Computed values

Task: estimate the HSE06 result for F2 Ge1 H2 (space group C2/m).
Answer: calculated band gap 3.79 eV

Task: estimate the PET-OMat-S (machine-learned potential) result for MnZn12 (space group Im-3).
Answer: shear modulus (Hill average) 14.40 GPa, Young's modulus (Hill average) 40.49 GPa, elastic constant C11 83.79 GPa, elastic constant C12 65.47 GPa, elastic constant C44 19.51 GPa and Poisson's ratio (Hill average) 0.406